First-principles data

compound & system & method & remark & A$_{iso}$(⁶⁹Ga) [MHz] & anisotropic part (A∥ − a$_{iso}$)/2 of the ⁶⁹Ga hyperfine interaction [MHz] \\
\hline
α-GaN & Fe-Ge pair (FeGa–GeGa), charge 0, spin 2, about C1 symmetry, nucleus: Ga with 4 N at 1.94 to 1.95 Å, 3.22 Å from the atom with the most spin & hybrid DFT (HSE06) & the isotropic part lacks core polarization & 6.33 & 0.56 \\
monoclinic Ga$_{2}$O$_{3}$ & Ca-Ga pair ($\mathrm{Ca_{Ga}}$–$\mathrm{Ga_{i}}$), charge +1, spin 1/2, on the Ga site with 6 O at a mean 2.00 Å, about C1 symmetry, nucleus: Ga with 4 O at 1.86 to 1.93 Å and 1 Ga at 2.47 Å, part of the defect, 2.47 Å from the atom with the most spin & PBEsol on HSE06 geometries & this charge is never the stable one; the isotropic part lacks core polarization & 932 & 34.7 \\